C on Si's site with added H near the interface of nitrided SiO2 on 4H-SiC(11-20), interface 1, depth 0.9 Å on the 4H-SiC side by r2SCAN (remark: one site in one model; shallow levels aren't counted; the passivant doesn't stay bonded at the defect) => favoured charge state with the Fermi energy at the 4H-SiC VBM 1 e, thermodynamically stable charge state with the Fermi level at the 4H-SiC CBM -1 e